ωB97M-V/SMD//B3LYP-D4 with no outer waters run on aqueous [TiCl4(OH)(H2O)]²⁻, octahedral, doublet finished: Ti charge in Knizia's intrinsic atomic orbital scheme = 1.12 e, average Cl ligand charge (IAO) = -0.68 e, intrinsic atomic orbital (IAO) charge of the aqua ligand = 0.10 e, net IAO charge on coordinated hydroxide = -0.49 e, IAO partial charge of the most positively charged hydrogen atom = 0.415 e, spin population ρs(Ti) = 0.97
TASK on r2SCAN+rVV10 geometries run on shorted metal-ferroelectric-metal structure of Pca2_1 Hf₀.₅Zr₀.₅O₂(001) with O-terminated IrO₂(100) as top and bottom electrodes, 8 cation planes thick, ordered alloy, rutile IrO2 strained to fit the film, abrupt single-domain model, polarization counted from cubic fluorite, with 1/2 O added for each outermost cation at its top interface, polarized toward the top interface, reached by spontaneous reversal from the opposite polarity (remark: the same calculation in HSE06 missed its lab check) finished: electron Schottky barrier height with polarization pointing away from the interface = 4.33 eV, electron barrier height for polarization directed toward the interface = 3.22 eV, hole injection barrier at the electrode from which the polarization points away = 1.00 eV, hole barrier height for polarization directed toward the interface = 2.11 eV
HSE06-D3(BJ) on r2SCAN+rVV10 geometries run on bilayer of α-In2Se3-type Al2Se3 (fourfold side up) on α-In2Se3-type Al2Se3 (fourfold side down) midway between AbBcA BaCcB and AbBcA CbAaC stacking, stacking written from the bottom layer up, anion sites capitalized (remark: not checked against measurements; sensitive to the layer spacing, which this method didn't relax) finished: total energy relative to the AbBcA BaCcB stacking = 25.01 meV per unit cell
r2SCAN on HSE06 geometries run on β-Ga2O3 [C2/m], Be on Ga's site next to interstitial H, charge +1, spin 1/2, on the Ga site with 4 O at a mean 1.84 Å, about C1 symmetry, nucleus: H with 1 O at 0.97 Å, part of the defect, 3.14 Å from the atom with the most spin finished: ¹H isotropic hyperfine coupling constant = -0.79 MHz, ¹H dipolar hyperfine coupling T (A∥ = a_iso + 2T) = 1.80 MHz, atomic spin population (Voronoi partitioning) = 0.001 electrons
r2SCAN+rVV10 run on one Re atom on substrate-free monolayer 1H-MoSe₂ with a Mo-centred vacancy complex that includes all six Se neighbours, three from each face, transition state for permeation through the layer finished: energy cost of deforming the sheet = 2.11 eV
TASK on r2SCAN geometries run on GaN (P63mc) with F on 1.39% of the N sites (6.1×10²⁰ cm⁻³), periodic array of neutral dopants, at the undoped r2SCAN lattice, site symmetry m, no spin-orbit coupling (remark: not checked against measurements; another form is close in energy, and other methods may prefer it) finished: doped-to-undoped conduction band velocity ratio at the filling level for one electron per dopant, corrected for supercell band folding = 0.91, unfolded conduction-band spectral weight at the Fermi level expected for one electron per dopant = 89 %, F-projected weight of the conduction band at the EF expected for one electron per dopant = 0.4 %, replaced-atom character of the undoped conduction band at the energy corresponding to a filling of one electron per dopant = 0.9 %
RPBE on rescaled r2SCAN geometries run on VC [Fm-3m], O trapped at a vacancy of C, O next to 6 V, including the vacancy's formation, O taken from O2 gas, removed C referred to the pure element (remark: not checked against measurements; run without spin, though r2SCAN would give the crystal moments) finished: E_sol (no ZPE) = -2.77 eV, solution energy including r2SCAN zero-point energy = -2.75 eV
TASK on r2SCAN geometries run on In₂O₃:Se (Ia-3, 6.25% of In sites, [Se] = 1.9×10²¹ cm⁻³), periodically repeated neutral dopants, site with 6 O neighbors and point symmetry 1, r2SCAN lattice constants of the pristine host, no SOC (remark: the same calculation in HSE06 missed its lab check; another form is close in energy, and other methods may prefer it) finished: calculated energy gap change due to doping, between the band edges of host character = 0.230 eV
binary-encounter-Bethe (BEB) theory on G0W0 levels//ωB97X-D3(BJ) run on gaseous Zr(MeCp)2Me, name: methylbis(methylcyclopentadienyl)zirconium (remark: not checked against measurements) finished: total EI cross section (8 eV) = 0.649 Å², total EI cross section (10 eV) = 2.36 Å², total EI cross section (12 eV) = 4.57 Å², total EI cross section (15 eV) = 9.23 Å², total EI cross section (20 eV) = 17.8 Å², total EI cross section (30 eV) = 29.7 Å²
DD-PBE0 on HSE06 geometries run on cassiterite (SnO₂), Cr substitutional on Sn (Cr_{Sn}), charge 0, spin 1, about D2h symmetry, nucleus: Sn with 6 O at 2.06 to 2.08 Å, 3.69 Å from the atom with the most spin, mean of 4 alike finished: atomic spin population (Voronoi partitioning) = 0.001 electrons
r2SCAN+rVV10 run on Ir(111)-(2×2) with 0.25 ML of O in fcc sites, C atom (in C3CoNO4; bonded to O, and to O and Ir of the surface) of reacted Co(CO)3(NO) (split into C2CoNO3 (on Ir) and CO (on Ir and O)), adsorbed at a surface density of 0.98 × 10¹⁴ per cm² (remark: other products may be lower) finished: C–O bond length = 1.25 Å, interatomic distance of the C-O bond (adsorbate to substrate) = 1.28 Å, interatomic distance of the C-Ir bond (adsorbate to substrate) = 2.05 Å, z coordinate relative to the highest non-hydrogen atom of the slab without adsorbate = 0.7 Å
r²SCAN run on amorphous phase of In-Ga-Zn-O with 1:4:1 cation stoichiometry, O atom (neighbours Ga at 1.91 Å (which has 5 O), In at 2.06 Å (5 O), In at 2.15 Å (5 O); 3.54 Å from the defect) at an O vacancy (charge 0; the missing O was bonded to 1 In, 2 Ga and 1 Zn; nearest metals Ga at 1.5 Å, Zn at 1.8 Å, In at 2.3 Å, Ga at 2.8 Å and Zn at 3.1 Å) (remark: such values missed their lab check; a learned potential made the glass; the sign means little, as η is near 1) finished: C_Q(¹⁷O) = -3.68 MHz, EFG asymmetry parameter η = 0.91
ωB97M-V with measured sublimation enthalpies run on reaction Pt(CH3)2(cod)(g) + 29 H2O2(g) → Pt(s) + 10 CO2(g) + 38 H2O(g), cod: 1,5-cyclooctadiene (remark: this method missed its lab check) finished: ΔrH(298 K) = -95.53 eV
HSE06 run on phosphorus occupying one sulfur site in a single layer of 2H-WS₂ in vacuum with both in-plane lattice constants reduced by 2% (remark: depends on the cell's size; a lower bound, as the guest's own compounds aren't counted; not checked against measurements) finished: zero-charge formation energy under tungsten-rich conditions, with phosphorus from black phosphorus = 0.93 eV, zero-charge formation energy under sulfur-rich conditions, with phosphorus from black phosphorus = 2.28 eV
HSE06 ΔSCF on r2SCAN+rVV10 geometries run on amorphous Si2N2O with 1.7 NH2, 3.4 OH and 3.4 NH per nm², O atom (bonded to H and C; donating an H bond to O) of intact adsorbed hexafluoroacetylacetone (enol), coverage 0.85 per nm² (remark: its lab check passed, but had no case like this; one small patch, and a learned potential made the glass; the surface is metastable, as it has a lower form; at best metastable, as a reacted form is lower) finished: O 1s binding energy (referenced to the vacuum level of the adsorbate-free surface, calibrated to one measured line) = 537.82 eV, O 1s BE shift from the substrate signal = 1.50 eV
PBEsol run on α-cristobalite SiO2(101) with 4.9 single silanols per nm², band of the rock of CH3 bonded to C (mixed with the C-C stretch of CH3 bonded to C; symmetric N-C stretch of CH2 bonded to C and N; the 3rd highest in wavenumber of 7 such; one mode per cell) at the reacting site after the step O-H* + Hf(NEt2)4 → O-Hf(NEt2)3* + HNEt2, 1.6 nm² cell (remark: not checked against measurements; the product may have lower forms) finished: out-of-plane IR intensity per cell = 0.9 km/mol